{"formula": "oxygen-bridged silicon dimer terminated by HCC– (left) and –H (right) at a strain of −1%", "xc": "DFT (PBE)", "strain and steric energy [eV per dimer]": 0.29, "ionisation potential [eV]": 4.11}
{"formula": "Si–NH–Si dimer with H2N on the left and NH2 on the right at −2% applied strain", "xc": "DFT (PBE)", "strain and steric energy [eV per dimer]": 0.39, "ionisation potential [eV]": 3.34}
{"formula": "surface terminated by H2N–Si(O)–Si–H dimers", "xc": "DFT (PBE)", "strain and steric energy [eV per dimer]": 0.80, "ionisation potential [eV]": 4.04}
{"formula": "H2N-Si-CH2-Si(CH2)-OH dimer structure at ε = +0.5%", "xc": "DFT (PBE)", "strain and steric energy [eV per dimer]": 1.68, "ionisation potential [eV]": 3.29}
{"formula": "H2N–Si–O–Si(NH)–H dimer under +1.5% strain", "xc": "DFT (PBE)", "strain and steric energy [eV per dimer]": 0.81}
{"formula": "H3C–Si–O–Si(NH)–OH dimers", "xc": "DFT (PBE)", "strain and steric energy [eV per dimer]": 0.81, "ionisation potential [eV]": 3.99}
{"formula": "Si–S–Si(O) dimer terminated by HO on the left and OH on the right", "xc": "DFT (PBE)", "strain and steric energy [eV per dimer]": 0.63, "ionisation potential [eV]": 5.65}
{"formula": "NC–Si–Si(CH2)–F dimers at +1.5% strain", "xc": "DFT (PBE)", "strain and steric energy [eV per dimer]": 1.15}
{"formula": "O-bridged dimer H–Si–O–Si(O)–H", "xc": "DFT (PBE)", "strain and steric energy [eV per dimer]": 0.85}
{"formula": "Cl–Si(O)–CH2–Si–F dimers at +1% strain", "xc": "DFT (PBE)", "strain and steric energy [eV per dimer]": 1.06, "ionisation potential [eV]": 5.19}
{"formula": "+0.5% strained surface of H–Si–CH2–Si–CH3 dimers", "xc": "DFT (PBE)", "strain and steric energy [eV per dimer]": 0.46, "ionisation potential [eV]": 3.87}
{"formula": "surface of H2N–Si–CH2–Si(O)(O)–Br dimers strained by +1.5%", "xc": "DFT (PBE)", "strain and steric energy [eV per dimer]": 1.04, "ionisation potential [eV]": 4.63}
{"formula": "F–Si–NH–Si–Cl dimers", "xc": "DFT (PBE)", "strain and steric energy [eV per dimer]": 0.22, "ionisation potential [eV]": 5.27}
{"formula": "H–Si(O)(O)–CH2–Si–H dimers", "xc": "DFT (PBE)", "strain and steric energy [eV per dimer]": 0.67, "ionisation potential [eV]": 4.07}
{"formula": "+0.5%-strained H3CO–Si(O)(O)–Si(O)–CH3 dimer configuration", "xc": "DFT (PBE)", "strain and steric energy [eV per dimer]": 1.77}
{"formula": "H3CO–Si(O)–O–Si–CCH dimers at +1% strain", "xc": "DFT (PBE)", "strain and steric energy [eV per dimer]": 0.66}
{"formula": "HO-Si-CH2-Si(O)-CH3 dimer structure at ε = +1.5%", "xc": "DFT (PBE)", "strain and steric energy [eV per dimer]": 0.95}
{"formula": "CH2-bridged dimer F-Si(NH)-CH2-Si-F strained by +0.5%", "xc": "DFT (PBE)", "strain and steric energy [eV per dimer]": 1.07, "ionisation potential [eV]": 5.17}
{"formula": "F–Si–NH–Si(NH)–OCH3 dimer structure", "xc": "DFT (PBE)", "strain and steric energy [eV per dimer]": 0.81, "ionisation potential [eV]": 3.88}
{"formula": "F–Si(NH)–S–Si(O)–Cl dimers", "xc": "DFT (PBE)", "strain and steric energy [eV per dimer]": 2.16, "ionisation potential [eV]": 5.85}
{"formula": "Cl–Si(O)–Si–Br dimers at −0.45% strain", "xc": "DFT (PBE)", "strain and steric energy [eV per dimer]": 1.06, "ionisation potential [eV]": 5.56}
{"formula": "Si dimer terminated by F on the left atom and Cl on the right", "xc": "DFT (PBE)", "strain and steric energy [eV per dimer]": 0.22, "ionisation potential [eV]": 5.97}
{"formula": "NC–Si(NH)–O–Si–H surface dimer under +1.5% strain", "xc": "DFT (PBE)", "strain and steric energy [eV per dimer]": 0.98}
{"formula": "H–Si–NH–Si(O)–Cl dimers", "xc": "DFT (PBE)", "strain and steric energy [eV per dimer]": 0.73, "ionisation potential [eV]": 4.83}
{"formula": "H3C-Si-NH-Si(O)(O)-CH3 dimer structure at ε = +2%", "xc": "DFT (PBE)", "strain and steric energy [eV per dimer]": 0.93, "ionisation potential [eV]": 3.51}
{"formula": "H2P–Si–Si–OH dimers at +0.5% strain", "xc": "DFT (PBE)", "strain and steric energy [eV per dimer]": -0.05, "ionisation potential [eV]": 4.58}
{"formula": "H3C–Si–Si–Cl surface dimer", "xc": "DFT (PBE)", "strain and steric energy [eV per dimer]": 0.08, "ionisation potential [eV]": 4.80}
{"formula": "H3CO–Si–Si(NH)–OH dimers at +1.5% strain", "xc": "DFT (PBE)", "strain and steric energy [eV per dimer]": 0.84, "ionisation potential [eV]": 4.15}
{"formula": "H–Si–Si(CH2)–H dimers", "xc": "DFT (PBE)", "strain and steric energy [eV per dimer]": 1.19, "ionisation potential [eV]": 4.52}
{"formula": "Si–CH2–Si dimer with H2N on the left and NH2 on the right at −1% applied strain", "xc": "DFT (PBE)", "strain and steric energy [eV per dimer]": 0.68, "ionisation potential [eV]": 3.24}
{"formula": "H–Si–Si(O)–CH3 dimers at −0.5% strain", "xc": "DFT (PBE)", "strain and steric energy [eV per dimer]": 1.08, "ionisation potential [eV]": 4.20}
{"formula": "surface terminated by H3CO–Si(O)–Si–H dimers", "xc": "DFT (PBE)", "strain and steric energy [eV per dimer]": 0.85, "ionisation potential [eV]": 4.36}